compound, symmetry, system, theory, remark, ionization potential [eV]
SnSi5, I-4m2, "(100) face, slab thickness 5.9 Å, H-passivated", HSE06@PBE, -, 4.9
PtHfSSe3, Cm, "ultrathin sheet, 1 layer thick", PBE+D3(BJ), doubtful, 5.4
Zn2MgO3, P3m1, "(11-20) face, 9.8 Å thick layer", r²SCAN+D3(BJ)-ATM, -, 5.8
monoclinic InSe, -, "ultrathin sheet, 4-layer slab", PBE+D3(BJ), -, 5.4